Li$_{2}$C$_{2}$H$_{2}$N$_{10}$·3H$_{2}$O (P-1) was studied in DD-r2SCANH, where its theoretical energy band gap equals 7.37 eV.